Simulation summary

Q: What does r²SCAN give for Ba$_{4}$Ag$_{3}$Au (space group Pm)?
A: The formation energy is -0.40 eV per atom.

Task: estimate the r²SCAN result for TiRhSr₂O₆ (space group Fm3̄m).
Answer: states at the Fermi level per eV per atom of its element (Sr 4d) 0.037, states at the Fermi level per eV per atom of its element (Rh 4d) 1.42, states at the Fermi level per eV per atom of its element (Ti 3d) 0.028 and states at the Fermi level per eV per atom of its element (O 2p) 0.21

Q: What does r²SCAN give for Ba₃ZnB₅O₁₄P (space group Pmn2₁)?
A: The shear modulus is 42.9 GPa, the Young's modulus is 109 GPa, the Poisson ratio is 0.27, the density is 4.32 g/cm³, the hydrostatic bulk modulus is 80.3 GPa and the universal anisotropy index is 0.63.

Q: What does r²SCAN give for RbLaO$_{2}$ (space group R$\bar{3}$m)?
A: The mean Bader charge (Rb) is 0.80 e, the mean Bader charge (La) is 2.05 e and the mean Bader charge (O) is -1.43 e.